Calculated properties

According to r2SCAN meta-GGA, NiRhZn2 (P4/mmm, No. 123) has a plasma frequency of 5.37 eV, an rms band velocity at the Fermi level of 6.93 ×10⁵ m/s, a bulk resistivity × electron mean free path of 13.0 ×10⁻¹⁶ Ω m², a lowest plasma frequency ω_p of 5.23 eV, a highest plasma frequency ω_p in any direction of 5.44 eV and a best-axis ρλ of 12.3 ×10⁻¹⁶ Ω m². According to r2SCAN+rVV10, Pt2SnBi2 (P2_1/m, No. 11) has a real part of the dielectric function at 633 nm of -6.7 and an imaginary part of the relative permittivity at 633 nm of 24.